- interstitial oxygen near the interface between amorphous HfO$_2$ and the underlying amorphous InGa$_3$Zn$_2$O$_8$, 0.7 Å into the amorphous HfO$_2$ from interface 1, bonded to 2 O in charge +2 and to 2 Hf + 2 Zn in charge -2, E$_F$ at the VBM of amorphous InGa$_3$Zn$_2$O$_8$, vs. O$_2$ molecules: r²SCAN (remark: one site in one model; includes a wider rearrangement of the stack; not checked against measurements) defect formation energy in charge state -1 1.95 eV, defect formation energy in charge state -2 2.73 eV
- m-zirconium(IV) oxide, chlorine substitutional on oxygen, O site, CN = 3 (Zr), d$_{avg}$ = 2.09 Å, M = 0 μB (q = +1), 1 μB (q = 0): HSE (remark: the host also self-traps holes; such energies were too low in their lab check) photon energy of vertical emission on hole capture at charge 0, if radiative 4.01 eV